Crystal	System	Theory	Remark	Result
InGaZnO4 (amorphous, quench rate = 3 K/ps)	O atom (neighbours Ga at 1.93 Å (which has 5 O), Ga at 1.99 Å (5 O), In at 2.26 Å (6 O), In at 2.27 Å (6 O); 1.67 Å from the defect) at an O vacancy (charge +2; the missing O was bonded to 3 Ga; nearest metals Ga at 1.6 Å, Ga at 2.1 Å, Ga at 2.7 Å, Ga at 2.7 Å and In at 3.2 Å)	DFT-r2SCAN	not checked against measurements; a learned potential made the glass; includes a lasting rearrangement of the glass; without the cell's charged background, about 0.2 eV higher per unit of positive charge; with the core hole its sign may differ	initial-state O 1s binding-energy shift (relative to its element's mean in the defect-free film) 0.12 eV; initial-state O 1s binding-energy shift (relative to the same atom without the defect) 0.59 eV
amorphous In-Zn oxide (In:Zn = 1:5)	Zn atom (with a share of the trapped electrons; neighbours O at 1.98, 2.05 and 2.12 Å; nearest metal Zn at 2.37 Å; 2.39 Å from the defect) at interstitial H (charge -1; as a hydroxyl; nearest metals Zn at 2.4 Å, Zn at 2.5 Å, Zn at 2.7 Å, Zn at 2.8 Å and Zn at 2.8 Å)	HSE06 on r2SCAN geometries	such values missed their lab check; a learned potential made the glass; it may ionize in a larger cell; metals trap two of the electrons, and in HSE06 such forms are almost never as stable as charge +1	quadrupole coupling C_Q of ⁶⁷Zn 24.7 MHz; field-gradient asymmetry η 0.41